DFT results

crystal; space group; case; method; remark; ΔE relative to the P3m1 ordered structure (40% unlike pairs) [meV per atom]
In4NP2Sb; P3m1; P3m1 order with 10% unlike pairs; rSCAN; doubtful: it includes the strain energy of another functional's geometry; -11.09